| crystal | space group | system | theory | remark | result |
|---|---|---|---|---|---|
| Pr2 Pt1 | Pnma | interstitial H atom (H_i) | DFT-r2SCAN | 4f moments left out | binding energy (BE) of one additional H atom 0.57 eV; partial atomic volume of a single added H atom 6.0 Å^3; ΔM_tot of the cell on adding one H atom 0.00 Bohr magnetons |
| Pd3 Tl1 | Pm-3m | interstitial H atom (H_i) | DFT-r2SCAN | - | binding energy (BE) of one additional H atom 0.57 eV; partial atomic volume of a single added H atom 2.1 Å^3; ΔM_tot of the cell on adding one H atom 0.00 Bohr magnetons |
| Ge2 Zr1 | Cmcm | interstitial H atom (H_i) | DFT-r2SCAN | - | binding energy (BE) of one additional H atom -1.05 eV; partial atomic volume of a single added H atom 4.8 Å^3; ΔM_tot of the cell on adding one H atom 0.00 Bohr magnetons |
| Ca2 Pt1 Sr1 | Pnma | interstitial H atom (H_i) | DFT-r2SCAN | - | binding energy (BE) of one additional H atom 0.84 eV; partial atomic volume of a single added H atom -3.4 Å^3; ΔM_tot of the cell on adding one H atom 0.00 Bohr magnetons |
| L12 ScPd3 | - | interstitial H atom (H_i) | DFT-r2SCAN | - | binding energy (BE) of one additional H atom 0.40 eV; partial atomic volume of a single added H atom 2.4 Å^3; ΔM_tot of the cell on adding one H atom 0.00 Bohr magnetons |
| ScNi3 | R-3m | interstitial H | DFT-r2SCAN | - | binding energy (BE) of one additional H atom -0.03 eV; partial atomic volume of a single added H atom 3.1 Å^3; ΔM_tot of the cell on adding one H atom -0.53 Bohr magnetons |
| rhombohedral SmAlO3 | - | interstitial H atom (H_i) | DFT-r2SCAN | 4f moments left out | binding energy (BE) of one additional H atom -3.66 eV; partial atomic volume of a single added H atom 4.5 Å^3; ΔM_tot of the cell on adding one H atom 0.98 Bohr magnetons |
| Ga4 Ni1 Sc1 | Cmcm | interstitial H atom (H_i) | DFT-r2SCAN | - | binding energy (BE) of one additional H atom -0.60 eV; partial atomic volume of a single added H atom 3.9 Å^3; ΔM_tot of the cell on adding one H atom 0.00 Bohr magnetons |
| D023-ZrGa3 | I4/mmm | interstitial H atom (H_i) | DFT-r2SCAN | - | binding energy (BE) of one additional H atom -0.75 eV; partial atomic volume of a single added H atom 3.5 Å^3; ΔM_tot of the cell on adding one H atom 0.00 Bohr magnetons |
| Dy2 Mg1 Pd2 | P4/mbm | interstitial H atom (H_i) | DFT-r2SCAN | 4f moments left out | binding energy (BE) of one additional H atom 0.56 eV; partial atomic volume of a single added H atom -2.2 Å^3; ΔM_tot of the cell on adding one H atom 0.00 Bohr magnetons |
| Al4 Pr1 Sr1 | F-43m | interstitial H atom (H_i) | DFT-r2SCAN | 4f moments left out | binding energy (BE) of one additional H atom -0.04 eV; partial atomic volume of a single added H atom 3.5 Å^3; ΔM_tot of the cell on adding one H atom 0.00 Bohr magnetons |
| Cu4 Lu1 Mg1 | F-43m | interstitial H atom (H_i) | DFT-r2SCAN | - | binding energy (BE) of one additional H atom -0.14 eV; partial atomic volume of a single added H atom 3.0 Å^3; ΔM_tot of the cell on adding one H atom 0.00 Bohr magnetons |
| hexagonal Mg2Ni | P6_222 | interstitial H atom (H_i) | DFT-r2SCAN | - | binding energy (BE) of one additional H atom 0.38 eV; partial atomic volume of a single added H atom 4.6 Å^3; ΔM_tot of the cell on adding one H atom 0.00 Bohr magnetons |
| Tm3Y2Pd2Tl | I-42m | interstitial H | DFT-r2SCAN | 4f moments left out | binding energy (BE) of one additional H atom 1.25 eV; partial atomic volume of a single added H atom -0.1 Å^3; ΔM_tot of the cell on adding one H atom -1.33 Bohr magnetons |
| Co3 Y1 | R-3m | interstitial H atom (H_i) | DFT-PBE | - | binding energy (BE) of one additional H atom 0.18 eV; partial atomic volume of a single added H atom 2.0 Å^3; ΔM_tot of the cell on adding one H atom -0.35 Bohr magnetons |
| Ba1 Gd1 Pt2 | Pmn2_1 | interstitial H atom (H_i) | DFT-r2SCAN | sensitive to the k-mesh | binding energy (BE) of one additional H atom 0.24 eV |
| HoNiGa4 | Cmcm | interstitial H | DFT-r2SCAN | 4f moments left out | binding energy (BE) of one additional H atom -0.54 eV; partial atomic volume of a single added H atom 3.7 Å^3; ΔM_tot of the cell on adding one H atom 0.00 Bohr magnetons |
| ThIrGe3 | I4mm | interstitial H | DFT-r2SCAN | - | binding energy (BE) of one additional H atom -0.63 eV; partial atomic volume of a single added H atom 4.7 Å^3; ΔM_tot of the cell on adding one H atom 0.00 Bohr magnetons |
| Al2 Ba1 | P4/nmm | interstitial H atom (H_i) | DFT-r2SCAN | - | binding energy (BE) of one additional H atom 0.34 eV; partial atomic volume of a single added H atom 1.1 Å^3; ΔM_tot of the cell on adding one H atom 0.00 Bohr magnetons |
| B1 Pd9 | P-31m | interstitial H atom (H_i) | DFT-r2SCAN | - | binding energy (BE) of one additional H atom 0.31 eV; partial atomic volume of a single added H atom 3.7 Å^3 |
| Ga3 Lu1 Ru1 | Pm-3m | interstitial H atom (H_i) | DFT-r2SCAN | - | binding energy (BE) of one additional H atom -0.34 eV; partial atomic volume of a single added H atom 3.1 Å^3; ΔM_tot of the cell on adding one H atom 0.00 Bohr magnetons |
| Bi1 Ca5 Pd2 | I4/mcm | interstitial H atom (H_i) | DFT (LDA) | - | binding energy (BE) of one additional H atom 1.04 eV; partial atomic volume of a single added H atom -4.7 Å^3; ΔM_tot of the cell on adding one H atom 0.00 Bohr magnetons |
| Al6 Ca1 | P4_2/mnm | interstitial H atom (H_i) | DFT-PBEsol | - | binding energy (BE) of one additional H atom -0.13 eV; partial atomic volume of a single added H atom 1.7 Å^3; ΔM_tot of the cell on adding one H atom 0.00 Bohr magnetons |
| SrTbAl4 | R-3m | interstitial H | BEEF-vdW | 4f moments left out | binding energy (BE) of one additional H atom -0.15 eV; partial atomic volume of a single added H atom 3.6 Å^3; ΔM_tot of the cell on adding one H atom 0.00 Bohr magnetons |
| LuIrSi3 | I4mm | interstitial H | DFT-r2SCAN | - | binding energy (BE) of one additional H atom -0.74 eV; partial atomic volume of a single added H atom 4.8 Å^3; ΔM_tot of the cell on adding one H atom 0.00 Bohr magnetons |
| TbAl3 | Pm-3m | interstitial H | DFT-r2SCAN | 4f moments left out | binding energy (BE) of one additional H atom -0.52 eV; partial atomic volume of a single added H atom 4.4 Å^3; ΔM_tot of the cell on adding one H atom 0.00 Bohr magnetons |
| Bi1 Ca1 Pd6 | Fm-3m | interstitial H atom (H_i) | DFT-r2SCAN | - | binding energy (BE) of one additional H atom 0.27 eV; partial atomic volume of a single added H atom 2.3 Å^3; ΔM_tot of the cell on adding one H atom 0.00 Bohr magnetons |
| Mo2CuAl5 | P42/nnm | interstitial H | DFT-r2SCAN | - | binding energy (BE) of one additional H atom -0.58 eV; partial atomic volume of a single added H atom 3.1 Å^3; ΔM_tot of the cell on adding one H atom 0.00 Bohr magnetons |
| Ca5 Pd2 Tl1 | I4/mcm | interstitial H atom (H_i) | DFT-r2SCAN | - | binding energy (BE) of one additional H atom 0.71 eV; partial atomic volume of a single added H atom -6.1 Å^3; ΔM_tot of the cell on adding one H atom 0.00 Bohr magnetons |
| Cu2 Y1 | Imma | interstitial H atom (H_i) | DFT-r2SCAN | - | binding energy (BE) of one additional H atom 0.17 eV; partial atomic volume of a single added H atom 1.7 Å^3; ΔM_tot of the cell on adding one H atom 0.00 Bohr magnetons |
| Co1 Mg1 Ni1 Si2 | P4/nmm | interstitial H atom (H_i) | DFT-PBEsol | - | binding energy (BE) of one additional H atom -0.30 eV; partial atomic volume of a single added H atom 2.3 Å^3; ΔM_tot of the cell on adding one H atom 0.00 Bohr magnetons |
| C15 CaNi2 | - | interstitial H atom (H_i) | DFT-r2SCAN | - | binding energy (BE) of one additional H atom 0.39 eV; partial atomic volume of a single added H atom 5.2 Å^3; ΔM_tot of the cell on adding one H atom -0.40 Bohr magnetons |